## Tl3TiOF5 (P1), Zr substituting for Ti, 1 in 4
SevenNet-0 (machine-learned potential) results
substitutional energy: -0.71 eV

## AlB5N6 (C2), In substituting for B (site 2 of 3), 1 in 20
LDA results
remark: doubtful: it includes the strain energy of another functional's geometry
substitutional energy: 5.94 eV

## Hf3Ta4C7 (Cm), N substituting for C (site 6 of 7), 1 in 21
r²SCAN results
substitutional energy: -1.27 eV

## 9R-BaRuO$_{3}$, $\mathrm{F_{O}}$ (site 2 of 2), on 1 of 18 sublattice sites
r2SCAN+D3(BJ)-ATM results
remark: doubtful: it includes the strain energy of another functional's geometry
substitutional energy: -1.02 eV

## tetragonal GeS$_{2}$ (No. 137), vanadium at the Ge position, on 1 of 8 sublattice sites
rVV10 results
substitutional energy: -1.17 eV

## orthorhombic Sc$_{5}$Si$_{2}$Sb (No. 69), $\mathrm{Hf_{Sc}}$ (9-fold site), on 1 of 20 sublattice sites
r2SCAN+D3(BJ)-ATM results
remark: doubtful: it includes the strain energy of another functional's geometry
substitutional energy: 0.39 eV

## orthorhombic Ga$_{2}$AlAs$_{3}$ (No. 20), $\mathrm{Si_{Ga}}$ (site 1 of 2), on 1 of 8 sublattice sites
r²SCAN results
remark: doubtful
substitutional energy: 1.72 eV

## orthorhombic SrRh$_{2}$Sn$_{2}$ (No. 67), $\mathrm{Sb_{Sn}}$ (5-fold site), on 1 of 12 sublattice sites
r²SCAN results
substitutional energy: -0.32 eV

## trigonal Hf$_{3}$TiBi$_{2}$P$_{2}$ (No. 156), $\mathrm{Sb_{Bi}}$ (next to 6 Hf), on 1 of 8 sublattice sites
r²SCAN results
substitutional energy: -0.75 eV

## monoclinic Ba$_{2}$GeBi$_{2}$ (No. 12), $\mathrm{Rb_{Ba}}$ (10-fold site), on 1 of 12 sublattice sites
WC results
remark: doubtful: it includes the strain energy of another functional's geometry
substitutional energy: 1.60 eV

## monoclinic PdCo$_{3}$SiGe$_{3}$ (No. 8), $\mathrm{Cu_{Pd}}$, on 1 of 4 sublattice sites
HSE06 results
remark: doubtful: it includes the strain energy of another functional's geometry
substitutional energy: 1.06 eV

## chalcopyrite AgAlS$_{2}$, $\mathrm{Pb_{Ag}}$, on 1 of 8 sublattice sites
LDA results
remark: doubtful: it includes the strain energy of another functional's geometry
substitutional energy: 1.96 eV